Relaxed structures from a DFT study of these cases:
- the reaction Zr(C2H5)3* + F* + C2H6(g) → Zr(C2H5)4* + HF(g) at a top Zr atom (originally bonded to 6 F) on amorphous ZrF4
- the reaction Zr(C2H5)4* → Zr vacancy + Zr(C2H5)4(g) at a top Zr atom (originally bonded to 6 F) on amorphous ZrF4
- the reaction Zr* + 4 F* → Zr vacancy + ZrF4(g) at a top Zr atom (originally bonded to 6 F) on amorphous ZrF4
- the reaction Zr* + 4 F* + 4 C2H6(g) → Zr vacancy + Zr(C2H5)4(g) + 4 HF(g) at a top Zr atom (originally bonded to 6 F) on amorphous ZrF4
- the reaction Zr(C2H5)3* + F* + Zn(C2H5)2(g) → Zr(C2H5)4* + ZnF(C2H5)(g) at a top Zr atom (originally bonded to 6 F) on amorphous ZrF4
- the reaction Zr* + 4 F* + 4 Zn(C2H5)2(g) → Zr vacancy + Zr(C2H5)4(g) + 4 ZnF(C2H5)(g) at a top Zr atom (originally bonded to 6 F) on amorphous ZrF4
- a top Zr atom (originally bonded to 6 F) carrying 3 C2H5 (the surface has 3 F fewer) on amorphous ZrF4
- a top Zr atom (originally bonded to 6 F) carrying 4 C2H5 (the surface has 4 F fewer) on amorphous ZrF4

They can include metastable forms and reference structures, such as a clean host or a free molecule. Learned potentials proposed many of the starting structures, and made any amorphous part.

A slab (C8F80H20Zr21), relaxed in r2SCAN+rVV10 with the first 29 atoms held:
129
Lattice="11.8 0 0 0 11.8 0 0 0 32.5" pbc="T T F"
F 5.17 3.667 6
F 0.532 4.225 6.299
F 5.885 0.834 6.603
F 3.021 1.759 6.646
F 0.841 9.251 6.901
F 9.832 0.775 7.142
Zr 4.769 2.257 7.186
F 8.232 7.753 7.41
F 10.081 3.403 7.685
F 5.358 6.38 7.696
F 0.776 6.566 7.722
Zr 11.765 4.638 8.037
F 10.121 5.927 7.964
F 6.467 2.883 8.49
F 3.026 7.664 8.563
Zr 1.106 8.451 8.568
F 0.235 2.608 8.72
F 3.941 3.478 8.74
F 10.767 8.273 8.673
F 2.725 10.107 8.707
Zr 10.246 1.605 8.767
F 4.37 0.72 8.857
F 1.751 4.505 8.991
F 11.655 0.06 9.06
Zr 8.93 7.241 9.077
F 4.989 9.115 9.229
Zr 4.928 7.051 9.395
F 8.822 0.213 9.552
F 8.221 5.291 9.582
F 6.93 7.451 9.732
F 8.908 2.827 9.798
F 8.54 9.292 9.793
Zr 4.12 10.892 9.958
F 6.3 10.95 10.042
F 11.191 4.899 10.114
F 5.756 5.198 10.081
F 3.419 5.929 10.142
F 0.64 9.711 10.095
Zr 7.02 3.529 10.315
F 0.841 7.134 10.267
Zr 3.115 3.918 10.563
F 2.241 11.651 10.569
F 2.177 2.292 10.798
F 10.88 1.412 10.86
F 5.013 3.023 10.874
F 9.989 7.069 10.877
F 7.04 1.68 11.002
Zr 8.099 10.851 11.076
Zr 0.285 11.55 11.134
F 10.26 10.619 11.171
F 3.514 9.493 11.366
F 1.48 4.749 11.516
F 4.98 7.481 11.496
F 4.483 0.255 11.59
Zr 11.696 6.116 11.855
F 7.565 4.173 12.13
F 2.448 7.21 12.335
F 8.841 0.456 12.358
F 3.917 4.629 12.353
F 8.257 9.279 12.367
F 6.581 11.09 12.506
F 9.991 5.107 12.581
F 0.772 10.235 12.572
F 0.777 1.001 12.691
F 11.62 7.941 12.768
F 8.048 6.76 13.011
Zr 3.882 8.254 13.114
F 4.999 2.465 13.599
F 0.447 5.569 13.601
F 4.425 10.222 13.567
Zr 5.186 0.402 13.679
F 5.969 8.343 13.678
F 3.135 0.654 13.784
F 2.539 3.053 13.898
F 10.502 11.008 13.862
F 8.877 2.764 13.998
Zr 8.398 4.93 14.003
F 7.087 1.072 14.222
F 4.299 6.508 14.157
F 2.338 8.936 14.235
Zr 4.164 4.338 14.414
F 6.243 4.693 14.371
Zr 7.895 8.458 14.39
Zr 9.155 0.678 14.473
F 9.903 8.45 14.491
Zr 0.126 9.335 14.528
F 8.176 10.578 14.587
Zr 1.434 1.461 14.753
F 11.09 1.478 14.772
F 1.108 11.218 14.898
H 10.773 4.054 15.121
F 2.574 5.157 15.329
F 8.016 6.556 15.322
C 10.031 4.779 15.43
F 0.525 7.696 15.44
F 5.115 0.001 15.505
H 10.471 5.75 15.662
F 0.897 3.154 15.804
F 4.477 3.44 16.049
H 7.998 4.095 16.039
F 7.12 8.796 16.073
F 11.17 9.947 16.167
F 8.94 0.822 16.333
F 2.445 1.147 16.304
C 9.038 4.27 16.453
H 9.286 3.286 16.85
Zr 1.292 4.92 17.117
H 2.953 7.004 17.124
H 10.046 7.193 17.175
H 8.85 4.978 17.257
H 3.91 5.608 17.605
C 2.992 6.166 17.844
H 0.119 1.987 17.944
H 11.336 8.067 17.965
C 10.679 7.203 18.066
H 2.575 2.783 18.22
C 11.479 5.92 18.196
H 10.824 5.045 18.365
C 1.716 3.348 18.602
C 0.526 2.419 18.864
H 10.025 7.383 18.925
H 0.31 5.956 19.11
C 3.05 6.699 19.273
H 11.506 2.944 19.363
H 0.799 1.576 19.505
H 2.04 3.83 19.532
H 2.192 7.337 19.498
H 3.948 7.297 19.458
H 3.05 5.887 20.004

A slab (C8F80H20Zr21), relaxed in r2SCAN+rVV10 with the first 29 atoms held:
129
Lattice="11.8 0 0 0 11.8 0 0 0 32.5" pbc="T T F"
F 5.17 3.667 6
F 0.532 4.225 6.299
F 5.885 0.834 6.603
F 3.021 1.759 6.646
F 0.841 9.251 6.901
F 9.832 0.775 7.142
Zr 4.769 2.257 7.186
F 8.232 7.753 7.41
F 10.081 3.403 7.685
F 5.358 6.38 7.696
F 0.776 6.566 7.722
Zr 11.765 4.638 8.037
F 10.121 5.927 7.964
F 6.467 2.883 8.49
F 3.026 7.664 8.563
Zr 1.106 8.451 8.568
F 0.235 2.608 8.72
F 3.941 3.478 8.74
F 10.767 8.273 8.673
F 2.725 10.107 8.707
Zr 10.246 1.605 8.767
F 4.37 0.72 8.857
F 1.751 4.505 8.991
F 11.655 0.06 9.06
Zr 8.93 7.241 9.077
F 4.989 9.115 9.229
Zr 4.928 7.051 9.395
F 8.822 0.213 9.552
F 8.221 5.291 9.582
F 6.928 7.454 9.736
F 8.91 2.825 9.794
F 8.539 9.295 9.792
Zr 4.116 10.891 9.957
F 6.297 10.951 10.038
F 11.198 4.903 10.119
F 5.759 5.204 10.087
F 3.42 5.929 10.146
F 0.638 9.71 10.1
Zr 7.023 3.53 10.313
F 0.838 7.135 10.259
Zr 3.12 3.919 10.567
F 2.233 11.653 10.564
F 2.188 2.291 10.806
F 10.878 1.412 10.86
F 5.019 3.031 10.867
F 9.993 7.065 10.874
F 7.039 1.678 10.993
Zr 8.092 10.855 11.072
Zr 0.281 11.549 11.131
F 10.254 10.618 11.178
F 3.502 9.493 11.363
F 1.482 4.743 11.513
F 4.961 7.478 11.501
F 4.474 0.252 11.586
Zr 11.717 6.126 11.865
F 7.608 4.168 12.115
F 2.407 7.226 12.303
F 8.831 0.462 12.355
F 3.908 4.612 12.376
F 8.217 9.276 12.361
F 6.572 11.098 12.501
F 10.023 5.122 12.612
F 0.765 10.252 12.585
F 0.776 1.009 12.687
F 11.599 7.955 12.771
F 8.06 6.771 13.002
Zr 3.848 8.239 13.115
F 4.979 2.447 13.503
F 0.506 5.594 13.604
F 4.434 10.201 13.56
Zr 5.173 0.398 13.672
F 5.921 8.263 13.714
F 3.116 0.651 13.765
F 2.522 3.078 13.947
F 10.485 11.017 13.862
F 8.866 2.776 14.007
Zr 8.399 4.947 13.998
F 7.067 1.085 14.223
F 4.152 6.476 14.187
F 2.314 8.945 14.226
F 6.228 4.747 14.29
Zr 4.189 4.291 14.435
Zr 7.863 8.465 14.384
Zr 9.136 0.69 14.47
F 9.869 8.457 14.489
Zr 0.09 9.347 14.528
F 8.155 10.588 14.575
Zr 1.418 1.445 14.744
F 11.074 1.486 14.741
F 1.096 11.226 14.938
H 10.754 4.095 15.204
F 7.974 6.574 15.316
F 0.492 7.724 15.438
C 9.982 4.804 15.475
F 5.092 11.798 15.498
F 2.785 4.965 15.72
H 10.401 5.776 15.732
F 0.862 3.11 15.836
F 4.753 3.268 15.928
H 7.923 4.126 16.015
F 7.092 8.823 16.067
F 11.127 9.955 16.168
F 8.931 0.824 16.332
F 2.507 1.216 16.267
C 8.957 4.276 16.457
H 9.184 3.277 16.826
H 8.755 4.958 17.281
H 11.661 6.622 17.444
H 0.054 1.167 17.528
Zr 1.508 4.406 17.461
H 4.234 4.373 18
H 10.771 2.355 18.24
C 0.046 5.872 18.224
H 10.919 5.284 18.316
H 3.45 5.922 18.29
C 11.681 1.776 18.422
C 3.396 4.84 18.527
C 1.083 2.659 18.741
H 1.994 2.063 18.859
H 11.45 1.072 19.227
H 1.293 7.141 19.493
C 0.377 6.55 19.556
H 0.933 3.18 19.704
H 11.381 7.231 19.875
C 3.513 4.618 20.032
H 3.515 3.551 20.266
H 4.433 5.045 20.443
H 0.514 5.824 20.361
H 2.684 5.068 20.583

A slab (C8F80H20Zr21), relaxed in r2SCAN+rVV10 with the first 29 atoms held:
129
Lattice="11.8 0 0 0 11.8 0 0 0 32.5" pbc="T T F"
F 5.17 3.667 6
F 0.532 4.225 6.299
F 5.885 0.834 6.603
F 3.021 1.759 6.646
F 0.841 9.251 6.901
F 9.832 0.775 7.142
Zr 4.769 2.257 7.186
F 8.232 7.753 7.41
F 10.081 3.403 7.685
F 5.358 6.38 7.696
F 0.776 6.566 7.722
Zr 11.765 4.638 8.037
F 10.121 5.927 7.964
F 6.467 2.883 8.49
F 3.026 7.664 8.563
Zr 1.106 8.451 8.568
F 0.235 2.608 8.72
F 3.941 3.478 8.74
F 10.767 8.273 8.673
F 2.725 10.107 8.707
Zr 10.246 1.605 8.767
F 4.37 0.72 8.857
F 1.751 4.505 8.991
F 11.655 0.06 9.06
Zr 8.93 7.241 9.077
F 4.989 9.115 9.229
Zr 4.928 7.051 9.395
F 8.822 0.213 9.552
F 8.221 5.291 9.582
F 6.93 7.456 9.739
F 8.912 2.83 9.794
F 8.545 9.291 9.754
Zr 4.114 10.895 9.956
F 6.291 10.959 10.027
F 11.182 4.899 10.114
F 5.766 5.21 10.1
F 3.414 5.933 10.136
F 0.641 9.708 10.092
Zr 7.026 3.527 10.324
F 0.809 7.128 10.265
F 2.22 11.673 10.541
Zr 3.129 3.926 10.574
F 2.185 2.308 10.847
F 5.025 3.036 10.848
F 10.872 1.408 10.858
F 10.007 7.074 10.887
F 7.042 1.673 10.984
Zr 8.086 10.828 11.06
Zr 0.274 11.547 11.115
F 10.269 10.591 11.15
F 3.487 9.499 11.346
F 1.462 4.758 11.505
F 4.948 7.484 11.493
F 4.445 0.227 11.608
Zr 11.694 6.094 11.852
F 7.612 4.101 12.175
F 8.834 0.389 12.344
F 2.388 7.262 12.302
F 8.232 9.226 12.31
F 3.884 4.638 12.358
F 0.819 10.228 12.545
F 6.556 11.057 12.491
F 10.035 5.09 12.576
F 0.749 1.005 12.688
F 11.65 7.891 12.853
F 8.047 6.699 13.013
Zr 3.855 8.264 13.099
F 5.031 2.391 13.357
F 0.502 5.499 13.63
F 4.355 10.219 13.582
Zr 5.208 0.4 13.682
F 5.941 8.325 13.652
F 9.168 2.637 13.809
F 10.515 10.968 13.816
F 3.155 0.71 13.914
F 2.589 3.113 13.992
Zr 8.409 4.781 14.069
F 6.239 5.061 14.066
F 7.116 1.106 14.171
F 4.107 6.568 14.179
Zr 7.9 8.369 14.329
F 2.274 8.892 14.296
Zr 4.343 4.294 14.416
Zr 9.148 0.648 14.474
F 9.911 8.53 14.474
Zr 0.142 9.437 14.495
F 8.154 10.525 14.542
Zr 1.388 1.539 14.707
F 11.111 1.286 14.917
H 0.977 6.912 14.95
F 1.183 11.249 14.879
F 10.163 4.832 15.13
F 8.245 6.508 15.306
F 0.561 3.339 15.366
F 5.188 11.767 15.506
F 7.791 3.811 15.575
H 2.309 5.672 15.62
H 11.168 7.268 15.743
C 0.443 7.464 15.721
F 5.034 3.149 15.764
F 7.096 8.656 16.013
C 3.034 4.997 16.099
F 11.257 9.987 16.191
F 8.878 0.75 16.324
F 2.144 1.443 16.427
Zr 0.047 5.152 16.399
H 2.571 4.092 16.492
H 4.326 6.626 16.773
H 2.152 7.945 16.949
C 3.911 5.684 17.139
H 9.779 6.813 17.09
C 1.122 7.602 17.062
H 10.577 3.315 17.151
H 4.75 5.038 17.412
H 11.708 2.062 17.612
H 8.607 4.616 17.717
C 10.254 6.054 17.726
H 1.227 6.664 17.674
H 0.577 8.289 17.709
C 11.294 3.009 17.952
H 3.38 5.905 18.071
C 0.579 4.042 18.244
H 1.568 3.587 18.294
C 9.139 5.269 18.412
H 10.819 6.616 18.481
H 10.634 2.824 18.798
H 8.399 5.944 18.85
H 0.393 4.591 19.167
H 9.524 4.649 19.222
